Compound & Symmetry & Case & Functional & Mean atomic volume [Å³ per atom] \\
\hline
HfTiRu2 & Fm-3m & -1.2% biaxial strain in the (001) plane & r2SCAN & 15.4 \\